First-principles data

Formula; Space group; Theory; Result; measured
ZnAlSbTe; R3m; HSE06 with spin-orbit coupling; "offset of the lowest direct bandgap above the fundamental bandgap (HSE06 hybrid functional with spin–orbit interaction) 0.00 eV; HSE06 band gap reduction due to spin-orbit coupling 0.24 eV"; -
Ba2Pd12As7; P-3; DFT (r2SCAN); net magnetization 0.00 μB/atom; -
RbO3; P21/c; HSE06, on the structure from r2SCAN; high-frequency relative permittivity 2.33; -
InSbSe3; P21/m; r2SCAN+rVV10; "D_calc 5.84 g/cm^3; decomposition energy (negative if stable) 14 meV per atom; cohesive energy (E_coh) 3.19 eV per atom"; InSbSe3 (α, orthorhombic): density = 6.11 g/cm³ (calculated from lattice parameters)